Calculated properties

Compound & Symmetry & System & Method & Calculated smallest direct gap [eV] & lab value \\
\hline
Ba$_2$OTe & P4/nmm & +4.5% shear strain between [001] and [100] & CAM-B3LYP & 5.383 & unstrained Ba2OTe (P4/nmm): optical gap 3.0 eV (approximate value) \\